Simulation summary

Formula  Space group  System  Functional  Remark  Result
Hf1 In2 Pt4 Sc1  P6̄m2, #187  Ti incorporated on the Hf sublattice, on 1 of 4 sublattice sites  HSE06  -  substitution energy E_sub 1.11 eV
C6 Nb2 Ta3 Ti1  P1, #1  neutral vacant Ta site (site 3 of 3), 24-site supercell  HSE06  -  near-Fermi-level density of states (DOS, window half-width ≈ 0.4 eV) 0.218 states/eV per atom
Ge1 Pt2  P31m, #157  W incorporated on the Pt sublattice (11-fold site), on 1 of 18 sublattice sites  HSE06  -  near-Fermi-level density of states (DOS, window half-width ≈ 0.4 eV) 0.220 states/eV per atom
Mg2Zn3S3Te2  R3m  -  PBEsol  -  formation enthalpy -0.84 eV atom⁻¹
Pt4 Se10 Ti1  P3̄m1, #164  Ga incorporated on the Pt sublattice (site 1 of 2), on 1 of 12 sublattice sites  r2SCAN+D3(BJ)-ATM  doubtful: it includes the strain energy of another functional's geometry  substitution energy E_sub -0.14 eV
Ir1 Ru5 Ti6  Immm, #71  (001) slab, film 19.4 angstroms in thickness  r2SCAN+SOC  doubtful: it includes the strain energy of another functional's geometry  surface energy σ 2.68 J m-2
Fe1 Pd6 Y1  P4/mmm, #123  -  PBEsol  -  near-Fermi-level density of states (DOS, window half-width ≈ 0.4 eV) 0.743 states/eV per atom; near-E_F spin polarization -13.19 %; largest atomic spin magnetic moment 3.369 Bohr magnetons
C3 N4 Nb4 Ta3  P3m1, #156  S incorporated on the N sublattice (site 3 of 4), 8.33% S doping  LAK  -  near-Fermi-level density of states (DOS, window half-width ≈ 0.4 eV) 0.415 states/eV per atom